Simulation summary

Formula; Space group; Functional; Volume per atom [Å³/atom]
FeAl2; Fddd; DFT (r2SCAN); 13